Calculated properties

Q: What does r²SCAN+rVV10//rev-vdW-DF2 give for the elementary step SiF2CH3* + * → SiFCH3* + F* on tetragonal WSi2(112) with Si termination (remark: the same calculation in rev-vdW-DF2 missed its lab check; no saddle, as the path falls straight to the products)?
A: The ΔE_max of the proposed path vs. adsorbed reactant is 0.29 eV.

Q: What does RPBE//rev-vdW-DF2 give for the H-transfer step from adsorbed SiH4 to the Mo(111) surface, SiH4* → SiH3* + H* (remark: it probably has a faster way to split; no saddle was found on the path)?
A: The ΔE_max of the proposed path vs. adsorbed reactant is 0.00 eV and the energy of the highest point on the proposed path relative to the gas-phase reactant is -0.84 eV.

Q: What does RPBE//rev-vdW-DF2 give for the reaction Si3H8* → SiH3SiHSiH3* + H* on Co/Si-terminated CoSi(100) (remark: an adsorbate has partly split; it probably has a faster way to split; no saddle was found on the path)?
A: The ΔE_max of the proposed path vs. adsorbed reactant is 0.31 eV.

Q: What does rev-vdW-DF2 give for the reaction Ru(Cp)* → Ru* + (Cp)* on Al-terminated RuAl(100) (remark: this method missed its lab check; no saddle, and the path may rise further; the top lies below the separated reactants or products)?
A: The ΔE_max of the proposed path vs. adsorbed reactant is 1.39 eV.

Task: estimate the r²SCAN+rVV10//rev-vdW-DF2 result for the splitting of Al(CH3)2I* into Al(CH3)I* and CH3* on the Al3Ta(110) surface with aluminum as the outermost layer (remark: the same calculation in rev-vdW-DF2 missed its lab check; no saddle was found on the path; the top lies below the separated reactants or products).
Answer: ΔE_max of the proposed path vs. adsorbed reactant 0.09 eV and energy of the highest point on the proposed path relative to the gas-phase reactant -1.70 eV

Task: estimate the optB88-vdW//rev-vdW-DF2 result for the reaction Al(CH3CH(CH2)CH3)3* → Al(CH3CH(CH2)CH3)2* + CH3CH(CH2)CH3* on Al-terminated θ-CuAl2(001) precovered with 15.9 Al per nm² (surface cell area 1.83 nm²) (remark: the same calculation in rev-vdW-DF2 missed its lab check on clean surfaces' barriers; the surface itself rearranges; a bond is so stretched that an adsorbate may be little more than its pieces; an adsorbed state may be short-lived; no saddle was found on the path).
Answer: ΔE_max of the proposed path vs. adsorbed reactant 0.00 eV

Task: estimate the r²SCAN+rVV10//rev-vdW-DF2 result for the reaction Ti(N(CH3)2)3* → Ti(N(CH3)2)2* + N(CH3)2* on Si-terminated C54-TiSi2(111) (remark: the same calculation in rev-vdW-DF2 missed its lab check; no saddle, as the path falls straight to the products).
Answer: ΔE_max of the proposed path vs. adsorbed reactant 0.35 eV

Q: What does r²SCAN+rVV10//rev-vdW-DF2 give for RuCl* → Ru* + Cl* on O-precovered Ru(0001) (11.8 O/nm²) (surface cell area 1.02 nm²) (remark: the same calculation in rev-vdW-DF2 missed its lab check on clean surfaces' barriers; the layer rearranges into a higher form than its reference, and a lower one may exist; no saddle, and the path may rise further; the top lies below the separated reactants or products)?
A: The ΔE_max of the proposed path vs. adsorbed reactant is 0.36 eV and the proposed-path E_max relative to infinitely separated product adsorbates is -0.04 eV.